{"compound": "Si-N cleavage reaction in silicon nitride wet etching by aqueous H2PO4⁻ (model cluster Si(OH)F2-NHSiH3)", "system": "3 extra explicit H2O, [etchant] = 1 M, associative pathway", "method": "LC-ωPBE-D3(BJ)/SMD//B3LYP-D4", "remark": "this method missed its lab check", "Gibbs energy of the reactant complex relative to the separated reactants (25 °C) [kJ/mol]": 1.6, "Gibbs energy of the first transition state relative to the separated reactants (Si-O forms, 25 °C) [kJ/mol]": 11.9, "Gibbs energy of the first intermediate relative to the separated reactants (adduct, 25 °C) [kJ/mol]": 0.5, "Gibbs energy of the second transition state relative to the separated reactants (H transfer, 25 °C) [kJ/mol]": 15.6, "Gibbs energy of the second intermediate relative to the separated reactants (adduct, 25 °C) [kJ/mol]": -9.4, "Gibbs energy of the third transition state relative to the separated reactants (Si-N breaks, 25 °C) [kJ/mol]": 11.9}
{"compound": "wz-CdSe (P6_3mc) with 1.39% I substitution on the Se sublattice, 2.4×10²⁰ cm⁻³", "system": "neutral dopant repeated periodically, cell clamped at the dopant-free r2SCAN+rVV10 lattice, SO coupling ignored", "method": "LAK on r2SCAN geometries", "remark": "the same calculation in HSE06 missed its lab check", "optical effective mass along c (undoped host with as many electrons in rigid bands) [m_e]": 0.252, "optical effective mass perpendicular to c (undoped host with as many electrons in rigid bands) [m_e]": 0.278}
{"compound": "TiSi2", "space_group": "No. 63", "system": "Cd solute, chemical potentials bounded by the elemental phases or spontaneous vacancy formation, competing compounds not considered", "method": "DFT-r2SCAN", "remark": "this method missed its lab check", "equilibrium activation energy of diffusion by Si vacancies, from its most stable site (Ti-rich) [eV]": 0.86, "equilibrium activation energy of diffusion by Si vacancies, from its most stable site (Si-rich) [eV]": 1.57}
{"compound": "protonolysis reaction MoCl5(g) + HBr(g) → MoBrCl4(g) + HCl(g)", "method": "transition-state theory with Eckart tunneling on ωB97M-V//ωB97X-D3(BJ)", "remark": "this method missed its lab check on rates", "log10 of the reaction probability per collision (100 °C, high-pressure limit)": -7.7, "log10 of the reaction probability per collision (200 °C, high-pressure limit)": -6.9, "log10 of the reaction probability per collision (300 °C, high-pressure limit)": -6.4, "log10 of the reaction probability per collision (400 °C, high-pressure limit)": -6.1}